Q: What does PBE+U give for hexagonal Mn1 O7 P2 [P6_3/m] (spin-polarized, FM)?
A: The largest spin moment on one atom is 3.038 μB.